{"formula": "triclinic C18F16", "sg": "P-1, #2", "xc": "r2SCAN+rVV10", "theoretical direct gap E_g^dir [eV]": 2.63}
{"formula": "K2SCl6", "sg": "Fm-3m", "xc": "HSE06", "theoretical direct gap E_g^dir [eV]": 2.94, "theoretical band-gap energy (incl. SOC) [eV]": 2.62}
{"formula": "K3Ho3ZrSe8", "sg": "R-3m", "xc": "r2SCAN+rVV10", "remark": "4f levels left out", "theoretical direct gap E_g^dir [eV]": 1.69}
{"formula": "triclinic C17H10FN3O2", "sg": "P-1, #2", "xc": "r2SCAN+rVV10", "theoretical direct gap E_g^dir [eV]": 2.43}
{"formula": "tetragonal K2SrU2O7", "sg": "I4/mmm, #139", "xc": "HSE06", "theoretical direct gap E_g^dir [eV]": 3.80}
{"formula": "CaBi2O4", "sg": "C2/m", "xc": "GW (G0W0 from r2SCAN)", "theoretical direct gap E_g^dir [eV]": 3.54, "quasiparticle renormalization factor Z at the VBM": 0.76, "Z factor at the conduction band edge": 0.83, "theoretical band-gap energy (incl. SOC) [eV]": 3.21, "theoretical direct gap E_g,dir with spin-orbit coupling included [eV]": 3.47}
{"formula": "monoclinic MgBr2·4H2O", "sg": "P21/c, #14", "xc": "HSE06", "theoretical direct gap E_g^dir [eV]": 5.89, "theoretical band-gap energy (incl. SOC) [eV]": 5.78, "theoretical direct gap E_g,dir with spin-orbit coupling included [eV]": 5.78}
{"formula": "monoclinic CuZn(OH)3Cl", "sg": "P21/m, #11", "xc": "HSE06", "theoretical direct gap E_g^dir [eV]": 4.08}
{"formula": "K2Sm2NpSe6", "sg": "C2/m", "xc": "HSE06", "remark": "4f levels left out", "theoretical direct gap E_g^dir [eV]": 2.48}
{"formula": "La3YbCu2O8", "sg": "P4mm", "xc": "HSE06", "theoretical direct gap E_g^dir [eV]": 2.59}
{"formula": "SrSc2O4", "sg": "Pnma", "xc": "HSE06", "theoretical direct gap E_g^dir [eV]": 5.15, "theoretical band-gap energy (incl. SOC) [eV]": 5.15}
{"formula": "triclinic CoH4C6O3", "sg": "P-1, #2", "xc": "HSE06", "theoretical direct gap E_g^dir [eV]": 4.26, "theoretical band-gap energy (incl. SOC) [eV]": 4.24}
{"formula": "trigonal Cs2LiIrCl6", "sg": "P-3m1, #164", "xc": "HSE06", "theoretical direct gap E_g^dir [eV]": 3.59, "theoretical band-gap energy (incl. SOC) [eV]": 3.46, "theoretical direct gap E_g,dir with spin-orbit coupling included [eV]": 3.46}
{"formula": "monoclinic AgAsO2", "sg": "C2, #5", "xc": "HSE06", "theoretical direct gap E_g^dir [eV]": 3.85, "theoretical band-gap energy (incl. SOC) [eV]": 3.61}
{"formula": "C10H10N2O3", "sg": "P-1", "xc": "HSE06", "theoretical direct gap E_g^dir [eV]": 3.21, "theoretical band-gap energy (incl. SOC) [eV]": 3.05}
{"formula": "orthorhombic Rb2NaCdCl5", "sg": "Cmc21, #36", "xc": "r2SCAN+rVV10", "theoretical direct gap E_g^dir [eV]": 4.06}